Q: What does LDA give for orthorhombic TaV₃WRu intermetallic [Imm2] (remark: doubtful: it includes the strain energy of another functional's geometry)?
A: The mixing energy relative to Ta₄WRu and V₄WRu in the P4/mmm structure is 34.89 meV/atom.